First-principles data

Calculations on CaMgPF [P4/nmm] with GLLB-SC (remark: doubtful) yield an orientationally averaged effective hole mass (harmonic average) of 0.742 m₀.

With LDA, we obtain for C18H10Te2 [P21/c, #14] an orientationally averaged effective hole mass (harmonic average) of 2.333 m₀.

With rVV10, we obtain for C2N2S2Se [Pnma, #62] (+3.6% biaxial strain in the (001) plane, other dimensions held) an orientationally averaged effective hole mass (harmonic average) of 2.765 m₀, a strain-induced change in total energy of 4.558 meV atom⁻¹ and an average in-plane stress (σxx + σyy)/2 (tensile > 0) of 0.952 GPa.

With LDA, we obtain for Li5HF4 [R-3m, #166] (+4.5% biaxial strain in the (0001) plane, other dimensions held) an orientationally averaged effective hole mass (harmonic average) of 1.534 m₀, a strain-induced change in total energy of 16.30 meV atom⁻¹ and an average in-plane stress (σxx + σyy)/2 (tensile > 0) of 6.898 GPa.

Calculations on sodium gold hydride (Na4AuH3) [Fmmm, #69] with r²SCAN yield an orientationally averaged effective hole mass (harmonic average) of 0.655 m₀.

With r²SCAN, we obtain for Ag2SiS3 [P21/c] (+3% biaxial strain in the (001) plane) an orientationally averaged effective hole mass (harmonic average) of 1.800 m₀, a strain-induced change in total energy of 6.485 meV atom⁻¹ and an average in-plane stress (σxx + σyy)/2 (tensile > 0) of 1.618 GPa.

Calculations on C7H4Br2Se [P21/m, #11] with rVV10 (remark: doubtful) yield an orientationally averaged effective hole mass (harmonic average) of 2.519 m₀.

With GGA-PBEsol, we obtain for barium strontium niobium oxide (BaSrNb4O12) [P2/m, #10] (+2.4% biaxial strain in the (100) plane, other dimensions held) (remark: doubtful) an orientationally averaged effective hole mass (harmonic average) of 1.791 m₀.

With HLE16, we obtain for delafossite AlAgO2 [R-3m, #166] (+1.5% uniaxial strain along [11-20], other dimensions held) (remark: doubtful) an orientationally averaged effective hole mass (harmonic average) of 1.865 m₀.

Calculations on rhombohedral NbKO3 (+1.5% shear strain between [11-20] and [1-100]) with optPBE-vdW (remark: doubtful) yield an orientationally averaged effective hole mass (harmonic average) of 1.662 m₀.

Calculations on 4H-SiC (+4.5% shear strain between [1-100] and [11-20]) with r²SCAN yield an orientationally averaged effective hole mass (harmonic average) of 0.645 m₀, a strain-induced change in total energy of 13.66 meV atom⁻¹ and a shear stress component of 9.418 GPa. As measured, unstrained SiC (4H, P63mc) has a hole mass of 1 m_e (density-of-states).

With r2SCAN+D3(BJ), we obtain for C16H6Cl2N4 [P21/c, #14] an orientationally averaged effective hole mass (harmonic average) of 3.232 m₀.

With SCAN, we obtain for potassium oxide (K2O) [R-3m, #166] (remark: doubtful) an orientationally averaged effective hole mass (harmonic average) of 6.638 m₀.

With TASK, we obtain for Cd2GeS4 [I-42m] an orientationally averaged effective hole mass (harmonic average) of 0.895 m₀.

Calculations on Te2As2Se [R-3m, #166] with r2SCAN+D3(BJ) (remark: doubtful) yield an orientationally averaged effective hole mass (harmonic average) of 0.248 m₀.

Calculations on hafnium titanium oxide (HfTi3O8) [C2/m, #12] with GGA-PBEsol yield an orientationally averaged effective hole mass (harmonic average) of 2.599 m₀.